HSE06 on r²SCAN geometries run on aluminum nitride AlN (P6_3mc), substitutional C on the N site at the (11-20) prismatic stacking fault, R = 1/2[1-101], q = -1 (remark: not checked against measurements) finished: segregation energy (on the site nearest the fault plane, negative if bound) = 0.075 eV, segregation energy (on the lowest site near the fault, negative if bound) = -0.004 eV
PBEsol on rescaled r²SCAN geometries (VASP) run on Ru (Fm-3m), Cd_Ru at the (111) intrinsic stacking fault (remark: not checked against measurements; the reference site may not be converged) finished: segregation energy (on the site nearest the fault plane, negative if bound) = 0.705 eV, segregation energy (on the lowest site near the fault, negative if bound) = -0.098 eV
PBEsol on r²SCAN geometries run on intermetallic NiAl (Pm-3m), germanium on an aluminum site at an antiphase domain boundary lying on (110), 1/2[1-11] shift, after a sideways translation away from the ideal geometry (remark: not checked against measurements) finished: segregation energy (on the site nearest the fault plane, negative if bound) = -0.299 eV
RPBE on r²SCAN geometries run on Nb (Im-3m), V substituting for Nb at the unstable stacking fault for 1/2[1-11] slip on (110) (remark: not checked against measurements; this method finds another magnetic state) finished: segregation energy (on the site nearest the fault plane, negative if bound) = -0.025 eV, segregation energy (on the lowest site near the fault, negative if bound) = -0.018 eV